| crystal | theory | remark | reaction threshold energy from thermochemistry at 0 K [eV] |
|---|---|---|---|
| gas-phase ion-pair formation e⁻ + WHEt5 → WHEt4⁺ (rearranged) + C2H5⁻ + e⁻ | ωB97M-V//ωB97X-D3(BJ) | not checked against measurements; a ground state's spin is unsure | 8.00 |
| gas-phase dissociative ionization e⁻ + CoCl2(NHMe2) → CoCl2⁺ + HNMe2 + 2 e⁻ | CCSD(T)//ωB97X-D3(BJ) | not checked against measurements | 12.07 |